We ran DFT (PBEsol) on a neutral Ni vacancy in Sc4PdNi2Ag (R-3m) (32-atom cell) and found that its density of states within about 0.4 eV of the Fermi level is 0.789 states/eV per atom.

When Mo2Ta2Se7Te (Pm) is calculated with HISS, the density of states within about 0.4 eV of the Fermi level is 0.368 states/eV per atom.

When a neutral vacancy on the Pd sublattice (site 4 of 4) in Pd9MnCa2 (P4/mmm) (24 atoms per supercell) is calculated with DFT (PBEsol), the density of states within about 0.4 eV of the Fermi level is 0.767 states/eV per atom, the spin polarisation near the Fermi level is 0.13 %, the net spin moment of the cell is 8.739 μB and the largest spin moment on one atom is 3.921 μB.

When Sc2CoNiGa10 (P4/mmm) is calculated with r2SCAN+SOC, the density of states within about 0.4 eV of the Fermi level is 0.308 states/eV per atom.

When a substitutional Ni impurity at the Fe site in FeCo2Si (P4/mmm) (1 of 8 replaced) is calculated with DFT (r2SCAN), the density of states within about 0.4 eV of the Fermi level is 0.324 states/eV per atom, the spin polarisation near the Fermi level is 5.73 %, the net spin moment of the cell is 41.8 μB and the largest spin moment on one atom is 2.984 μB.

When a neutral vacancy on the In sublattice (site 1 of 3) in Sn2In3Au4Sb (P3m1) (30 atoms per supercell) is calculated with DFT (r2SCAN), the density of states within about 0.4 eV of the Fermi level is 0.379 states/eV per atom.

We ran DFT (PBEsol) on a substitutional Ir impurity at the Ru site (next to 4 Co, 4 Nb and 4 Ru) in Co3Ru3NbTa (P-4m2) (8.33% Ir-doped) and found that its density of states within about 0.4 eV of the Fermi level is 1.081 states/eV per atom.

When a neutral vacancy on the Rh sublattice in Rh3Ru4 (P63/m) (28 atoms per supercell) is calculated with HSE12s, the density of states within about 0.4 eV of the Fermi level is 0.811 states/eV per atom.

When Cr2La2CSi2 (I4/mmm) is calculated with optB86b-vdW, the density of states within about 0.4 eV of the Fermi level is 0.932 states/eV per atom.

We ran BEEF-vdW on La5Zn3 (P4/mmm) and found that its density of states within about 0.4 eV of the Fermi level is 1.169 states/eV per atom.

When the neutral C interstitial in Pt2YGe2 (P4/nmm) (30 atoms per supercell) is calculated with DFT (r2SCAN), the density of states within about 0.4 eV of the Fermi level is 0.407 states/eV per atom.

We ran DFT (PBEsol) on Ag7MgAu4Pt4 (R3m) (remark: doubtful) and found that its density of states within about 0.4 eV of the Fermi level is 0.392 states/eV per atom.

We ran hybrid DFT (HSE06) on Sb substituting for As in Zr5Pb3As (P63/mcm) (1 in 4) and found that its density of states within about 0.4 eV of the Fermi level is 0.395 states/eV per atom.

We ran r2SCAN+rVV10 on a substitutional Cu impurity at the Rh site in Ga3Rh2Sr2 (C2/m) (1 of 8 replaced) (remark: doubtful: the cells may differ in a second way, such as a distortion that only some of them made, so their differences needn't come from the stated change) and found that its density of states within about 0.4 eV of the Fermi level is 0.401 states/eV per atom.

When Al2Sc4As5Se (P1) is calculated with HISS, the density of states within about 0.4 eV of the Fermi level is 0.265 states/eV per atom and the energy of mixing from Sc6As5Se and Al6As5Se in the C2/m structure is 88.74 meV/atom.

When In7N6As (P1) is calculated with r2SCAN+D4, the density of states within about 0.4 eV of the Fermi level is 0.053 states/eV per atom.